Computed values

compound	space group	system	method	remark	formation enthalpy [eV atom⁻¹]
TaV3Te8	R-3m, no. 166	2D slab, 1L	DFT-LDA	doubtful: it includes the strain energy of another functional's geometry	-0.17
ordered Sc3Hf0.5Zr0.5	Pmm2, no. 25	-	DFT-LDA	doubtful: it includes the strain energy of another functional's geometry	0.05
Sr5Pb3O8	Imm2, no. 44	-	SCAN	doubtful: it includes the strain energy of another functional's geometry	-2.36
TaW	Fd-3m, no. 227	-	DFT-LDA	doubtful: it includes the strain energy of another functional's geometry	-0.07
Ga8Te5SeS2	Pm, no. 6	-	PET-OMAD-S+D3(BJ) (machine-learned potential)	-	-0.37
CuGeNO	Pmc21, no. 26	-	hybrid DFT (HSE06)	doubtful: two programs disagree under PBEsol	-0.65
CaMg5As4	P-3m1, no. 164	-	rev-vdW-DF2	doubtful: it includes the strain energy of another functional's geometry	-0.81
ordered MgSb1.5As0.5	Cm, no. 8	-	DFT (r2SCAN)	-	-0.23
Lu4Zr3O12	P1	-	DFT (r2SCAN)	-	-3.83
Sc5RhAu4	P4/mmm	-	r2SCAN+SOC	doubtful: it includes the strain energy of another functional's geometry	-0.93
Ba2CdP2	Cmc21, no. 36	-	PET-OMAD-S (machine-learned potential)	-	-0.89
SrNi3O4	Pm-3n, no. 223	-	AM05	doubtful: it includes the strain energy of another functional's geometry	-1.31
CdPbAsSb	I212121, no. 24	-	AM05	-	0.12
TiAlBrCl5	P1, no. 1	-	hybrid DFT (HSE06)	doubtful: it includes the strain energy of another functional's geometry	-1.58
Gd3Ag3SiGe2	P-6	-	DFT (r2SCAN)	-	-0.64
V2Ni10AsP	I4/mmm, no. 139	-	DFT (r2SCAN)	-	-0.23